Compound, Space group, System, Theory, Result, expt.
O5 Sb2 Sn2, C2221, -, r²SCAN+rVV10, ρ 6.49 g cm⁻³; E_hull (compound itself excluded from the hull) 47 meV/atom; crystal binding energy relative to isolated atoms 4.50 eV per atom; density of states at the Fermi energy 0.03 per eV per atom, -
delta-TaN, Fm-3m, -, r2SCAN, ρ 15.24 g cm⁻³; crystal binding energy relative to isolated atoms 7.33 eV per atom; density of states at the Fermi energy 0.365 per eV per atom, "density = 15.6 g/cm³ (δ, fcc); TaN (hexagonal, P-62m): cohesive energy = 7.8 eV per atom (atomization enthalpy at 298 K, thermochemical cycle)"
Al8 Fe1 Mn2, Cmcm, "double counting: fixed, bands: r2scan, kelvin: 600", r²SCAN+DMFT at 600 K with a fixed double counting, magnetic-ion share of the DMFT DOS at the gap edge where that share is smaller (0 if gapless or if a wide band sets the gap) 0.00 %, -
(010) B1 O3 Y1 surface, Pnma, -, r2SCAN, surface energy 0.25 J m⁻², -
(10-12) Al1 Mn3 Nb2 surface, P63/mmc, -, r2SCAN, surface energy 2.44 J m⁻², -
B1 S3 Sb1 Se1, Cmcm, -, r²SCAN+rVV10, ρ 4.08 g cm⁻³; E_hull (compound itself excluded from the hull) 282 meV/atom; crystal binding energy relative to isolated atoms 3.58 eV per atom; density of states at the Fermi energy 0.22 per eV per atom, -
Ir1 Mo3 Te5, P-1, -, r²SCAN+rVV10, ρ 7.56 g cm⁻³; E_hull (compound itself excluded from the hull) 44 meV/atom; crystal binding energy relative to isolated atoms 4.51 eV per atom; density of states at the Fermi energy 0.32 per eV per atom, -
full-Heusler Co2FeAl, -, -, PBEsol, net magnetization 1.24 μ_B/atom, "saturation moment per atom = 1.3 μB (Heusler, polycrystal, 4.2 K, SQUID magnetometry)"
(121) TiO2-II surface, -, -, r2SCAN, surface energy 1.17 J m⁻², "TiO2 (rutile, P42/mnm): mean surface energy = 2.2 J/m² (calorimetry)"
VTeF, Cmc21, -, r²SCAN+rVV10, theoretical smallest direct gap 0.46 eV, -
CrRu, Pmma, -, r2SCAN, ΔH_f 0.13 eV per atom, -
Bi2 Pd3 S6, C2/m, -, r²SCAN+rVV10, net magnetization 0.00 μ_B/atom, -
TiTaO4, P-1, -, r²SCAN+U, max. atomic moment 0.69 μ_B; μ_0M_s 0.00 T; E(lowest non-FM order) − E(FM) -2 meV per magnetic atom, -
C2 Hf3 Pt1, P21/m, -, r2SCAN, atomic volume 14.6 Å3/atom, -
Y2GaN3, Pnma, -, r2SCAN, net magnetization 0.00 μ_B/atom, -
SnNb2O5, Pc, -, r²SCAN+rVV10, atomic volume 13.9 Å3/atom, -